Simulation summary

At the HSE06 hybrid DFT level, monoclinic TaCsO3 in No. 12 shows a calculated band gap of 5.1 eV.
In experiments on MoO3 (Pnma), the band gap is 2.9 eV. According to r2SCAN meta-GGA, orthorhombic MoO3 in No. 19 has a calculated band gap of 2.7 eV.
At the HSE06 hybrid DFT level, hexagonal AlScN2 in No. 186 shows a calculated band gap of 4.2 eV.
At the HSE06 hybrid DFT level, monoclinic Al4Ga2O9 in No. 15 shows a calculated band gap of 6.5 eV.
At the HSE06 hybrid DFT level, monoclinic AuBa2I3 in No. 11 shows a calculated band gap of 2.0 eV.
According to r2SCAN meta-GGA, orthorhombic CuTbBaSeS2 in No. 63 (remark: 4f levels left out) has a calculated band gap of 1.3 eV.
At the HSE06 hybrid DFT level, Os2TaAl in Fm-3m shows a calculated band gap of 0.2 eV.
At the HSE06 hybrid DFT level, ScAlP2 in P3m1 shows a calculated band gap of 1.2 eV.